Relaxed structures from a DFT study of O on P's site at the P core of the perfect 60° dislocation in InP (F-43m)

They can include metastable forms and reference structures, such as a clean host or a free molecule. Learned potentials proposed many of the starting structures, and made any amorphous part.

The defect in the dipole's cell (In288OP287, charge +1), relaxed in r2SCAN:
576
Lattice="19.6787 -20.5315 -0.9592 23.5939 20.5315 0.4259 0 0 16.707" pbc="T T T"
P 23.933 -3.855 -0.062
In 19.043 -2.984 -0.066
In 26.345 -2.996 -0.057
P 16.697 -3.894 0.04
P 21.718 -7.264 0.119
P 29.095 -7.2 0.136
In 24.124 -6.416 0.088
P 31.579 -3.576 0.091
P 21.51 -17.537 0.21
In 23.965 -16.66 0.204
P 24.138 -14.096 0.222
In 26.585 -13.268 0.228
P 26.647 -10.682 0.19
In 21.784 -9.824 0.196
In 29.082 -9.814 0.215
In 16.916 -6.431 0.198
In 31.522 -6.234 0.191
In 16.807 -16.688 0.269
P 16.953 -14.135 0.333
In 19.348 -13.248 0.26
P 19.384 -10.692 0.255
P 11.399 -0.776 0.282
In 14.636 -9.86 0.387
P 14.559 -7.332 0.392
O 9.981 -4.237 0.417
In 11.917 -3.252 0.403
In 34.206 -2.897 0.407
P 12.247 -10.697 0.529
In 9.88 -6.367 0.562
P 42.135 -0.471 0.584
In 37.468 0.436 0.615
P 7.498 -7.234 0.75
P 34.997 -0.417 0.694
P 37.999 2.958 0.768
In 5.341 -2.917 0.91
In 33.45 4.068 0.94
In 35.857 7.314 0.888
P 33.444 6.576 0.999
P 6.004 -0.439 1.148
In 8.51 0.387 1.126
In 1.308 0.466 1.107
P 31.092 3.188 1.069
In 31.07 10.754 1.098
P 9.205 2.876 1.191
In 28.68 7.385 1.173
P 28.667 9.92 1.202
In 11.798 3.593 1.286
P 11.773 6.236 1.258
P 26.333 6.437 1.301
In 14.19 7.195 1.32
P 14.211 9.812 1.256
P 21.489 9.805 1.339
In 16.647 10.662 1.323
In 23.886 10.684 1.304
P 16.729 13.248 1.325
P 23.955 13.243 1.343
In 26.346 14.145 1.292
P 16.854 2.936 1.447
In 26.456 3.887 1.354
P 19.115 6.377 1.381
In 21.519 7.241 1.367
In 19.175 14.087 1.364
P 19.406 16.651 1.433
P 26.548 16.697 1.392
In 21.863 17.541 1.436
P 14.915 -0.565 1.484
P 24.116 2.961 1.467
In 19.262 3.812 1.471
In 17.265 0.387 1.635
P 22.165 -0.468 1.722
P 29.323 -0.424 1.711
In 24.529 0.426 1.708
P 20.277 -3.857 2.038
In 22.662 -2.995 2
In 31.421 0.861 2.019
P 27.682 -3.81 2.067
In 15.414 -3.029 2.07
In 30.123 -2.9 2.116
P 25.38 -7.253 2.189
In 20.495 -6.408 2.2
In 27.802 -6.389 2.207
P 17.935 -17.577 2.349
In 20.352 -16.664 2.306
P 20.525 -14.107 2.343
In 22.942 -13.238 2.313
P 22.996 -10.674 2.287
P 30.281 -10.736 2.317
In 18.198 -9.831 2.349
In 25.419 -9.828 2.271
P 18.116 -7.284 2.287
P 32.735 -7.171 2.303
In 15.811 -13.244 2.431
P 15.815 -10.706 2.465
In 13.383 -6.526 2.507
In 35.207 -6.395 2.451
P 13.116 -4.016 2.478
P 35.396 -3.815 2.503
In 11.027 -9.835 2.593
P 10.98 -7.298 2.641
In 37.913 -2.996 2.567
P 38.562 -0.487 2.697
In 41.013 0.427 2.679
In 34.046 0.682 2.824
In 6.303 -6.474 2.862
In 36.948 3.925 2.869
P 6.363 -3.927 2.969
P 34.557 3.165 3.006
P 37.013 6.454 2.958
In 32.263 7.387 3.099
In 8.647 -3.015 3.176
P 9.585 -0.683 3.242
P 2.436 -0.428 3.195
In 4.893 0.472 3.241
In 29.918 4.056 3.168
P 29.874 6.567 3.247
P 32.221 9.904 3.173
P 5.47 2.991 3.252
In 7.982 3.784 3.278
P 8.106 6.367 3.281
In 10.571 7.175 3.333
In 13.009 10.735 3.329
In 27.454 10.723 3.3
P 13.143 2.834 3.4
P 27.65 3.011 3.448
P 15.455 6.362 3.426
In 25.118 7.276 3.391
P 17.865 9.804 3.417
P 25.078 9.828 3.383
In 20.285 10.66 3.429
P 27.494 13.264 3.364
In 22.783 14.107 3.44
In 13.587 0.263 3.462
In 15.563 3.777 3.504
In 22.897 3.834 3.542
P 22.74 6.39 3.457
In 17.878 7.227 3.46
P 20.368 13.227 3.45
P 23.014 16.664 3.518
In 25.429 17.591 3.491
P 20.517 2.958 3.578
P 18.54 -0.464 3.765
P 25.762 -0.476 3.831
In 20.916 0.414 3.776
In 28.079 0.497 3.76
P 23.933 -3.855 4.112
In 19.015 -2.987 4.088
In 26.345 -2.995 4.119
P 16.657 -3.888 4.176
P 21.717 -7.264 4.296
P 29.096 -7.199 4.313
In 24.124 -6.417 4.265
P 31.58 -3.575 4.268
P 21.513 -17.539 4.389
In 16.807 -16.688 4.446
In 23.968 -16.661 4.387
P 24.139 -14.097 4.401
In 26.587 -13.269 4.407
In 19.348 -13.249 4.438
P 19.385 -10.692 4.433
P 26.649 -10.683 4.367
In 21.784 -9.824 4.374
In 29.083 -9.813 4.393
In 16.912 -6.422 4.369
In 31.523 -6.233 4.368
P 11.441 -0.637 4.431
P 16.953 -14.134 4.51
In 14.627 -9.865 4.563
P 14.561 -7.336 4.581
In 12.079 -3.09 4.629
In 34.208 -2.896 4.585
P 12.225 -10.668 4.667
In 9.816 -6.636 4.8
P 42.136 -0.471 4.763
In 37.469 0.436 4.792
P 7.407 -7.337 4.945
P 34.998 -0.416 4.87
P 38 2.958 4.943
P 9.826 -4.143 5.013
In 35.849 7.337 5.045
In 5.354 -2.929 5.119
In 33.449 4.072 5.114
P 31.092 3.189 5.243
P 33.441 6.581 5.171
P 6.052 -0.45 5.314
In 8.586 0.382 5.347
In 1.31 0.464 5.29
In 31.015 10.675 5.284
P 9.216 2.891 5.37
P 11.777 6.247 5.436
In 28.66 7.348 5.35
P 14.213 9.819 5.433
P 28.618 9.874 5.381
In 11.805 3.606 5.465
In 26.447 3.872 5.531
P 26.313 6.418 5.477
In 14.194 7.204 5.498
In 21.524 7.246 5.543
P 21.493 9.809 5.515
In 16.649 10.667 5.5
In 23.891 10.687 5.479
P 23.961 13.245 5.517
P 16.731 13.252 5.503
In 19.177 14.089 5.543
In 26.355 14.144 5.47
P 16.862 2.952 5.624
P 24.107 2.952 5.643
In 19.27 3.82 5.649
P 19.12 6.385 5.557
P 19.407 16.652 5.611
P 26.555 16.697 5.562
In 21.865 17.541 5.617
P 14.93 -0.556 5.664
In 17.274 0.404 5.816
P 22.161 -0.471 5.899
P 29.323 -0.424 5.886
In 24.526 0.419 5.885
P 20.261 -3.857 6.197
P 27.681 -3.811 6.243
In 22.65 -2.999 6.167
In 31.421 0.861 6.192
In 15.511 -3.01 6.281
In 30.122 -2.9 6.293
P 25.38 -7.256 6.366
In 20.491 -6.406 6.374
In 27.802 -6.39 6.384
P 17.935 -17.578 6.526
In 20.353 -16.667 6.484
P 20.526 -14.109 6.521
In 22.943 -13.241 6.491
P 22.996 -10.676 6.464
P 30.283 -10.733 6.495
In 18.191 -9.827 6.52
In 25.42 -9.831 6.45
P 18.111 -7.279 6.458
P 32.736 -7.169 6.48
In 15.806 -13.244 6.606
P 15.81 -10.706 6.64
In 35.208 -6.393 6.629
In 13.369 -6.491 6.675
P 13.23 -3.969 6.689
P 35.399 -3.813 6.682
In 37.919 -2.995 6.748
In 11.052 -9.912 6.801
P 11.017 -7.401 6.865
P 38.562 -0.485 6.875
In 41.014 0.426 6.858
In 34.045 0.683 6.998
In 36.944 3.934 7.038
In 6.28 -6.449 7.054
In 8.769 -3.17 7.142
P 37.004 6.464 7.117
P 6.376 -3.914 7.181
P 34.556 3.166 7.18
In 29.915 4.045 7.345
In 32.259 7.37 7.28
P 2.454 -0.433 7.367
In 4.922 0.456 7.408
P 5.479 2.983 7.428
P 29.868 6.554 7.424
P 32.223 9.884 7.351
P 9.527 -0.735 7.467
In 7.989 3.785 7.46
P 8.109 6.368 7.459
In 10.573 7.178 7.512
In 13.01 10.738 7.507
In 27.444 10.718 7.484
P 27.481 13.257 7.548
In 13.572 0.26 7.632
P 13.143 2.836 7.576
P 27.646 3.004 7.625
P 15.456 6.365 7.603
P 22.737 6.389 7.635
In 17.879 7.23 7.637
In 25.114 7.273 7.57
P 17.867 9.806 7.594
P 25.069 9.824 7.563
In 20.288 10.662 7.605
P 20.372 13.228 7.626
In 22.788 14.106 7.616
In 15.561 3.78 7.682
In 22.898 3.834 7.72
P 23.024 16.663 7.693
In 25.442 17.586 7.674
P 20.518 2.96 7.757
P 18.546 -0.463 7.944
In 28.076 0.492 7.937
P 25.759 -0.479 8.009
In 20.919 0.418 7.954
P 23.925 -3.856 8.283
In 19.058 -2.981 8.28
In 26.34 -2.999 8.293
In 24.121 -6.416 8.439
P 16.716 -3.887 8.385
P 31.578 -3.576 8.444
P 26.649 -10.689 8.546
In 21.78 -9.823 8.548
P 21.715 -7.262 8.469
P 29.095 -7.201 8.49
In 16.915 -6.425 8.549
In 31.522 -6.234 8.545
P 21.516 -17.544 8.565
In 16.803 -16.688 8.621
In 23.974 -16.671 8.562
P 24.141 -14.104 8.578
In 26.59 -13.278 8.589
In 19.344 -13.246 8.611
P 19.38 -10.69 8.605
In 29.083 -9.816 8.572
P 11.426 -0.641 8.594
P 16.949 -14.135 8.684
In 14.629 -9.859 8.74
P 14.559 -7.329 8.745
In 12.073 -3.09 8.8
In 34.206 -2.895 8.761
P 12.247 -10.716 8.871
P 42.144 -0.471 8.938
In 9.827 -6.627 8.976
P 34.995 -0.413 9.047
In 37.465 0.443 8.967
P 7.415 -7.34 9.115
P 37.993 2.967 9.116
P 9.82 -4.141 9.175
In 35.859 7.299 9.233
In 5.358 -2.937 9.298
In 33.448 4.062 9.292
P 31.091 3.179 9.42
P 33.443 6.568 9.351
P 6.045 -0.457 9.501
In 8.573 0.382 9.53
In 1.322 0.456 9.462
In 28.659 7.345 9.527
In 31.017 10.674 9.455
P 9.217 2.889 9.554
In 11.801 3.602 9.642
P 11.778 6.246 9.613
P 14.214 9.819 9.611
P 28.62 9.87 9.558
In 26.447 3.87 9.708
P 19.117 6.383 9.735
P 26.312 6.415 9.655
In 14.193 7.204 9.676
In 21.521 7.244 9.721
P 21.488 9.806 9.694
In 16.651 10.667 9.678
In 23.885 10.684 9.659
P 23.955 13.242 9.698
P 16.734 13.252 9.679
In 19.181 14.089 9.719
In 26.346 14.144 9.651
P 14.927 -0.561 9.835
P 16.859 2.949 9.801
P 24.107 2.951 9.821
In 19.266 3.818 9.827
P 19.419 16.653 9.79
P 26.553 16.693 9.753
In 21.883 17.538 9.798
In 17.269 0.4 9.99
P 22.161 -0.471 10.078
P 29.32 -0.428 10.064
In 24.525 0.419 10.064
P 20.28 -3.857 10.393
P 27.678 -3.813 10.418
In 22.664 -2.998 10.352
In 31.42 0.853 10.372
P 25.377 -7.254 10.54
In 15.514 -3.011 10.459
In 30.12 -2.904 10.468
P 22.993 -10.675 10.638
In 25.417 -9.829 10.623
P 18.117 -7.283 10.636
In 20.496 -6.407 10.552
In 27.8 -6.391 10.56
P 17.933 -17.577 10.7
In 20.351 -16.665 10.655
P 20.523 -14.108 10.694
In 22.94 -13.24 10.663
P 30.282 -10.741 10.673
In 18.195 -9.83 10.699
P 32.735 -7.172 10.657
In 15.807 -13.246 10.783
P 15.813 -10.709 10.814
In 13.373 -6.494 10.847
In 35.207 -6.395 10.805
P 13.236 -3.975 10.856
P 35.397 -3.814 10.856
In 37.916 -2.994 10.918
In 11.055 -9.925 10.98
P 11.027 -7.418 11.036
P 38.561 -0.483 11.047
In 41.014 0.427 11.03
In 6.289 -6.454 11.223
In 34.045 0.681 11.179
In 36.945 3.925 11.224
In 8.777 -3.182 11.29
P 37.009 6.453 11.314
P 6.383 -3.92 11.364
P 34.554 3.164 11.362
In 29.916 4.041 11.522
In 32.259 7.366 11.456
P 32.223 9.879 11.524
P 9.53 -0.747 11.644
P 2.45 -0.435 11.55
In 4.917 0.448 11.586
P 5.478 2.975 11.61
In 7.991 3.763 11.649
P 8.11 6.352 11.643
P 29.869 6.55 11.6
In 10.572 7.168 11.691
In 25.113 7.271 11.748
P 25.069 9.822 11.74
In 13.008 10.733 11.685
In 27.444 10.717 11.659
P 27.486 13.255 11.724
In 13.562 0.25 11.8
P 13.138 2.828 11.753
P 27.646 3.003 11.802
P 15.454 6.36 11.78
P 22.735 6.387 11.813
In 17.877 7.226 11.815
P 17.866 9.803 11.772
In 20.286 10.66 11.784
P 20.37 13.227 11.806
In 22.786 14.107 11.796
P 20.514 2.957 11.934
In 15.555 3.774 11.858
In 22.895 3.831 11.898
P 23.038 16.663 11.882
In 25.465 17.579 11.87
P 18.537 -0.467 12.123
In 20.913 0.415 12.132
In 28.077 0.49 12.115
P 25.76 -0.48 12.186
P 23.932 -3.856 12.467
In 19.05 -2.983 12.463
In 26.345 -2.999 12.473
P 21.716 -7.264 12.648
In 24.122 -6.417 12.618
P 16.706 -3.889 12.572
P 31.578 -3.576 12.62
P 21.51 -17.538 12.739
In 23.966 -16.662 12.731
P 26.646 -10.683 12.72
In 21.782 -9.824 12.725
In 29.082 -9.815 12.746
P 29.094 -7.201 12.666
In 16.924 -6.426 12.725
In 31.521 -6.234 12.721
In 16.806 -16.687 12.798
P 24.137 -14.098 12.751
In 26.585 -13.269 12.757
In 19.346 -13.248 12.788
P 19.383 -10.692 12.784
P 11.427 -0.653 12.777
P 16.951 -14.134 12.862
In 14.632 -9.868 12.915
P 14.574 -7.341 12.909
In 34.206 -2.897 12.937
In 12.08 -3.104 12.962
P 12.243 -10.699 13.067
In 9.843 -6.638 13.136
P 42.135 -0.471 13.113
In 37.468 0.436 13.145
P 34.997 -0.417 13.225
P 7.423 -7.342 13.287
P 9.826 -4.155 13.338
P 37.998 2.958 13.298
In 35.856 7.313 13.421
In 5.43 -2.956 13.506
In 33.449 4.069 13.473
P 33.442 6.576 13.532
In 1.309 0.464 13.634
P 31.091 3.188 13.602
In 31.019 10.674 13.625
P 6.04 -0.461 13.687
In 8.575 0.316 13.726
P 9.211 2.838 13.745
In 28.661 7.345 13.701
P 28.622 9.869 13.732
In 11.79 3.575 13.823
P 11.774 6.226 13.792
P 26.313 6.415 13.831
P 14.21 9.81 13.788
In 23.889 10.685 13.836
In 26.352 14.147 13.823
In 26.448 3.87 13.885
P 19.115 6.378 13.912
In 14.187 7.191 13.853
In 21.52 7.242 13.899
P 21.491 9.805 13.871
In 16.646 10.662 13.855
P 16.729 13.248 13.856
P 23.96 13.243 13.876
In 19.175 14.087 13.895
P 26.602 16.693 13.949
P 14.905 -0.572 14.02
P 16.852 2.939 13.977
P 24.107 2.951 13.997
In 19.261 3.812 14.004
P 19.407 16.652 13.963
In 21.865 17.54 13.966
P 29.323 -0.424 14.242
In 17.252 0.389 14.169
In 24.526 0.418 14.239
P 22.161 -0.473 14.253
In 22.661 -2.999 14.531
In 31.421 0.86 14.549
P 20.277 -3.858 14.573
P 27.681 -3.811 14.598
In 15.494 -3.017 14.646
In 30.122 -2.901 14.646
P 25.379 -7.253 14.719
In 20.495 -6.408 14.732
In 27.802 -6.39 14.737
In 20.35 -16.664 14.833
In 22.941 -13.238 14.84
P 22.995 -10.674 14.816
P 30.281 -10.739 14.848
In 25.418 -9.828 14.801
P 18.116 -7.285 14.817
P 32.734 -7.172 14.833
P 17.933 -17.577 14.878
P 20.524 -14.107 14.872
In 18.197 -9.831 14.877
In 15.809 -13.245 14.962
P 15.815 -10.707 14.995
In 13.393 -6.512 15.001
In 35.205 -6.396 14.981
P 13.211 -4.002 15.033
P 35.395 -3.816 15.033
In 37.912 -2.996 15.096
In 11.049 -9.886 15.174
P 11.027 -7.368 15.226
P 38.561 -0.487 15.226
In 41.012 0.427 15.207
In 6.275 -6.479 15.39
In 34.045 0.681 15.355
In 36.948 3.924 15.401
In 8.878 -3.313 15.536
P 34.557 3.163 15.538
P 37.012 6.453 15.492
P 6.455 -3.954 15.591
In 32.261 7.382 15.637
P 2.434 -0.431 15.722
In 4.891 0.471 15.748
In 29.916 4.054 15.702
P 32.227 9.898 15.702
P 5.469 2.99 15.781
In 7.982 3.785 15.804
P 8.105 6.366 15.811
P 29.872 6.564 15.779
In 27.45 10.71 15.836
P 9.505 -0.851 15.865
P 13.119 2.78 15.935
In 10.571 7.171 15.862
In 25.116 7.271 15.925
P 17.861 9.794 15.948
P 25.073 9.822 15.918
In 13.007 10.733 15.86
P 27.478 13.249 15.901
In 13.524 0.191 15.999
P 27.649 3.01 15.98
In 15.54 3.745 16.036
P 15.445 6.338 15.957
P 22.738 6.387 15.99
In 17.868 7.215 15.991
In 20.281 10.655 15.959
P 20.366 13.223 15.98
In 22.782 14.105 15.969
P 23.016 16.663 16.047
In 25.432 17.585 16.019
P 20.516 2.956 16.11
In 22.896 3.832 16.074
P 18.54 -0.469 16.294
In 20.915 0.414 16.306
In 28.078 0.496 16.292
P 25.762 -0.476 16.362
